crystal  space group  system  method  remark  result  lab value
CdSnP2 chalcopyrite  -  -  HISS  -  calculated largest Eg near the Fermi energy 1.582 eV; calculated highest occupied to lowest unoccupied eigenvalue gap 1.582 eV  band gap 1.17 eV (chalcopyrite)
LiAgC2  P-6m2  (11-20) surface, 3.8 Å film  hybrid DFT (HSE06)  -  IP 6.99 eV  -
Mg5Zn7Ge6O24  P1  -  DFT (r2SCAN)  -  max. Γ phonon freq. (computed cell) 813.7 cm^-1; ΔE_mix vs. R-3 Zn2GeO4 and R-3 Mg2GeO4 -2.039 meV per atom  -
ordered Ta0.875Nb0.125 (100)  I4/mmm  11.6 Å film  DFT-PBEsol  -  average DOS within approximately ±0.2 eV of the Fermi level 1.370 states/eV per atom  -
Y2Pt3Cu (10-10)  P6_3/mmc  9.4 Å film  hybrid DFT (HSE06)  -  average DOS within approximately ±0.2 eV of the Fermi level 0.397 states/eV per atom  -
Ca6TiO8  Fm-3m  neutral O-site vacancy (VO) (5-fold site), 30-atom cell, from the pure elements  DFT (r2SCAN)  -  E_f 6.91 eV  -
M'-GdTaO4  -  C at the O position (CO) (3-fold site), 12.5% C  hybrid DFT (HSE06)  doubtful  calculated largest Eg near the Fermi energy 2.090 eV  -
V5Ni  C2/m  Cr substituting for V (site 1 of 3), 1 in 20  hybrid DFT (HSE06)  -  average DOS within approximately ±0.4 eV of the Fermi level 0.750 states/eV per atom  -
InAl2As3 (010)  Pmn2_1  12.4 Å film  HISS  -  CBM depth below vacuum 3.87 eV  -
Ba2LaRuO6  P-1  Y at the Ba position (YBa), 1 in 6  MACE-MPA-0+D3(BJ) (machine-learned potential)  not the ground state  substitution energy E_sub -0.91 eV  -
Ta4W4Mo3  C2/m  -  MACE-MPA-0 (machine-learned potential)  -  minimum optical phonon frequency ω_min at the Γ point (imaginary modes negative) 59.06 cm^-1  -
SrAgVTe3  P21/m  (001) surface, 9.4 Å film  hybrid DFT (HSE06)  doubtful  calculated bandgap 0.56 eV  -
Ba2SH2  P-3m1  As substituting for S, 1 in 6  hybrid DFT (HSE06)  -  average nearest-neighbor distance at the 6-coordinate dopant site 3.285 angstrom; change in average atomic volume 1.440 %  -
Hf5Ga6  Cmmm  neutral Hf vacancy (site 1 of 3), 44-atom cell, Hf-rich  DFT-PBEsol  -  E_f 3.28 eV  -
SrZn  Pnma  (001) surface, 6.2 Å film  DFT (r2SCAN)  doubtful  average DOS within approximately ±0.2 eV of the Fermi level 0.681 states/eV per atom  -
BeO  P42/mnm  Se substituting for Be, 3.12% Se  mBEEF  -  calculated highest occupied to lowest unoccupied eigenvalue gap 2.503 eV  -
Sr2Ca3Zn2  C2/m  -  DFT (LDA)  -  calculated bandgap 0.00 eV  -
FeNi5Ga2  I4/mmm  -  DFT (r2SCAN)  -  volume per atom 11.4 Å^3/atom  -
MgPb2Se3  P-3m1  Te substituting for Se (next to 6 Pb), 1 in 12  DFT (LDA)  doubtful: it includes the strain energy of another functional's geometry  substitution energy E_sub 0.65 eV  -
GdPt2Si2  P4/nmm  (100) surface, 4.2 Å film  DFT (r2SCAN)  -  vacuum work function 4.31 eV  -
AlB3N3As  Pm  -  DFT (r2SCAN)  -  a-axis length 5.022 angstrom; b-axis length 2.685 angstrom; c-axis lattice parameter 6.116 angstrom  -
SrAuIn2Ge  I4mm  Y at the Sr position (YSr), 1 in 5  DFT (LDA)  -  average DOS within approximately ±0.4 eV of the Fermi level 0.319 states/eV per atom  -
anti-Th3P4-type Gd4Sb3  -  Zr at the Gd position (ZrGd), 1 in 16  HISS  -  average DOS within approximately ±0.4 eV of the Fermi level 0.289 states/eV per atom; spin polarization near the Fermi level 66.58 %; total spin moment ms of the cell 118 μB; maximum spin magnetic moment on a single atom 7.490 μB  -
Ta2Ti6Si5Ge3  Pm  Zr at the Ta position (ZrTa) (next to 3 Ge, 5 Si, 2 Ta and 2 Ti), 1 in 4  r2SCAN+SOC  doubtful: it includes the strain energy of another functional's geometry  substitution energy E_sub -0.70 eV  -
CaNiIn4 (110)  Cmcm  12.7 Å film  HISS  -  average DOS within approximately ±0.2 eV of the Fermi level 0.365 states/eV per atom  -
Fe2Co3  P-6m2  -  PBEsol+DMFT  -  maximum long-time d-shell magnetic moment in the paramagnetic phase 0.624 μB; instantaneous d-shell moment (maximum over sites) 1.901 μB  -
Hf3Zn3N  Fd-3m  Ge substituting for Zn (6-fold site), 1 in 12  TM  -  average DOS within approximately ±0.4 eV of the Fermi level 0.555 states/eV per atom  -
CaCdPb  P-62m  -  DFT (r2SCAN)  -  enthalpy of formation -0.51 eV per atom  -
chalcopyrite CuInS2  I-42d  Bi at the S position (BiS), 1 in 16  DFT-PBEsol  -  substitution energy E_sub 2.15 eV  -
CrPt4  I4/m  -  DFT (r2SCAN)  -  incompressibility 233 GPa  -
Ti2V2C3  C2/m  -  SG4  doubtful: it includes the strain energy of another functional's geometry  enthalpy of formation -0.77 eV per atom  -
Sc2RhPd  P4/mmm  (110) surface, 6.8 Å film  r2SCAN+SOC  -  vacuum work function 3.86 eV  -